H migration by the interstitial mechanism in Co (Fm-3m) (ferromagnetic, no tunneling) was studied in PBEsol + harmonic transition-state theory on rescaled RPBE geometries and vibrations (remark: the same calculation in RPBE missed its lab check on activation energies), where its log10 of the diffusivity in m²/s (100 °C) equals -14.0, its log10 of the diffusivity in m²/s (400 °C) equals -10.5, its log10 of the diffusivity in m²/s (800 °C) equals -8.9, its activation energy of diffusion (Arrhenius slope at 400 °C) equals 0.58 eV and its log10 of the diffusion prefactor D0 in m²/s (400 °C) equals -6.2.

Migration of the S interstitial in Rh (Fm-3m, cubic) was studied in RPBE + harmonic transition-state theory on rescaled r²SCAN geometries and vibrations (remark: not checked against measurements; the small cell strains the saddle, raising its energy; most of the impurity would be trapped at vacancies, so a measured diffusivity would be lower), where its log10 of the diffusivity in m²/s (100 °C) equals -30.2, its log10 of the diffusivity in m²/s (400 °C) equals -19.5, its log10 of the diffusivity in m²/s (800 °C) equals -14.5, its activation energy of diffusion (Arrhenius slope at 400 °C) equals 1.78 eV and its log10 of the diffusion prefactor D0 in m²/s (400 °C) equals -6.2.

O migration by the interstitial mechanism in Ag (Fm-3m) was studied in RPBE + harmonic transition-state theory on rescaled r²SCAN geometries and vibrations (remark: the same calculation in r2SCAN missed its lab check on diffusivities), where its log10 of the diffusivity in m²/s (100 °C) equals -11.9, its log10 of the diffusivity in m²/s (400 °C) equals -9.4, its log10 of the diffusivity in m²/s (800 °C) equals -8.2, its activation energy of diffusion (Arrhenius slope at 400 °C) equals 0.41 eV and its log10 of the diffusion prefactor D0 in m²/s (400 °C) equals -6.3.

Within r²SCAN + harmonic transition-state theory, migration of the O interstitial in Zr (P6$_{3}$/mmc, hexagonal) (slowest diffusion direction, almost isotropic) (remark: this method missed its lab check on diffusivities) is found to have a log10 of the diffusivity in m²/s (100 °C) of -33.6, a log10 of the diffusivity in m²/s (400 °C) of -21.3, a log10 of the diffusivity in m²/s (800 °C) of -15.7, an activation energy of diffusion (Arrhenius slope at 400 °C) of 2.03 eV and a log10 of the diffusion prefactor D0 in m²/s (400 °C) of -6.1.

O migration by the interstitial mechanism in ScAl (Pm-3m) was studied in PBEsol + harmonic transition-state theory on rescaled r²SCAN geometries and vibrations (remark: not checked against measurements), where its log10 of the diffusivity in m²/s (100 °C) equals -35.6, its log10 of the diffusivity in m²/s (400 °C) equals -22.6, its log10 of the diffusivity in m²/s (800 °C) equals -16.5, its activation energy of diffusion (Arrhenius slope at 400 °C) equals 2.17 eV and its log10 of the diffusion prefactor D0 in m²/s (400 °C) equals -6.3.

Within PBEsol + harmonic transition-state theory on rescaled r²SCAN geometries and vibrations, F migration by the interstitial mechanism in IrAl (Pm-3m) (remark: not checked against measurements; the real crystal is probably full of vacancies, unlike this ideal one; most of the impurity would be trapped at vacancies, so a measured diffusivity would be lower) is found to have a log10 of the diffusivity in m²/s (100 °C) of -11.7, a log10 of the diffusivity in m²/s (400 °C) of -9.6, a log10 of the diffusivity in m²/s (800 °C) of -8.6, an activation energy of diffusion (Arrhenius slope at 400 °C) of 0.35 eV and a log10 of the diffusion prefactor D0 in m²/s (400 °C) of -7.0.

Within r²SCAN+rVV10 + harmonic transition-state theory on rescaled r²SCAN geometries and vibrations, F migration by the interstitial mechanism in Ru2Al3 (I4/mmm) (in the fastest direction, within the (001) plane) (remark: not checked against measurements; the barrier differs much at the rougher settings that chose the path; most of the impurity would be trapped at vacancies, so a measured diffusivity would be lower) is found to have a log10 of the diffusivity in m²/s (100 °C) of -15.5, a log10 of the diffusivity in m²/s (400 °C) of -11.9, a log10 of the diffusivity in m²/s (800 °C) of -10.2, an activation energy of diffusion (Arrhenius slope at 400 °C) of 0.60 eV and a log10 of the diffusion prefactor D0 in m²/s (400 °C) of -7.4.

Migration of the F interstitial in Si$_{2}$Ti (Cmcm, orthorhombic) (in the direction of most rapid transport, [001]) was studied in RPBE + harmonic transition-state theory on rescaled r²SCAN geometries and vibrations (remark: not checked against measurements; most of the impurity would be trapped at vacancies, so a measured diffusivity would be lower), where its log10 of the diffusivity in m²/s (100 °C) equals -11.5, its log10 of the diffusivity in m²/s (400 °C) equals -9.4, its log10 of the diffusivity in m²/s (800 °C) equals -8.4, its activation energy of diffusion (Arrhenius slope at 400 °C) equals 0.35 eV and its log10 of the diffusion prefactor D0 in m²/s (400 °C) equals -6.8.

Within RPBE + harmonic transition-state theory on rescaled r²SCAN geometries and vibrations, migration of the B interstitial in Al$_{3}$Ti (I4/mmm, tetragonal) (slowest direction, parallel to [001]) (remark: not checked against measurements) is found to have a log10 of the diffusivity in m²/s (100 °C) of -29.4, a log10 of the diffusivity in m²/s (400 °C) of -18.5, a log10 of the diffusivity in m²/s (800 °C) of -13.5, an activation energy of diffusion (Arrhenius slope at 400 °C) of 1.81 eV and a log10 of the diffusion prefactor D0 in m²/s (400 °C) of -5.0.

an extra F atom in amorphous Ti35Si22N43 (mean over cells, no tunneling) was studied in RPBE + harmonic transition-state theory on rescaled r²SCAN geometries and vibrations (remark: not checked against measurements; the glass itself settled at a site, which makes this unsure; for H in metallic glasses such barriers are mostly above the measured ones; a learned potential made the glass; may be off by several orders of magnitude), where its log10 of the diffusivity in m²/s (25 °C) equals -47.1, its log10 of the diffusivity in m²/s (100 °C) equals -39.0 and its log10 of the diffusivity in m²/s (400 °C) equals -24.6.

Within r²SCAN + harmonic transition-state theory, O migration by the interstitial mechanism in RuSi (Pm-3m) (remark: not checked against measurements; most of the impurity would be trapped at vacancies, so a measured diffusivity would be lower; reaching this path from the most stable site may cost more) is found to have a log10 of the diffusivity in m²/s (100 °C) of -14.8, a log10 of the diffusivity in m²/s (400 °C) of -11.4, a log10 of the diffusivity in m²/s (800 °C) of -9.8, an activation energy of diffusion (Arrhenius slope at 400 °C) of 0.57 eV and a log10 of the diffusion prefactor D0 in m²/s (400 °C) of -7.1.

Migration of the F interstitial in Ti (P6$_{3}$/mmc, hexagonal) (slowest diffusion direction, almost isotropic) was studied in r²SCAN + harmonic transition-state theory (remark: not checked against measurements), where its log10 of the diffusivity in m²/s (100 °C) equals -26.7, its log10 of the diffusivity in m²/s (400 °C) equals -17.6, its log10 of the diffusivity in m²/s (800 °C) equals -13.3, its activation energy of diffusion (Arrhenius slope at 400 °C) equals 1.53 eV and its log10 of the diffusion prefactor D0 in m²/s (400 °C) equals -6.1.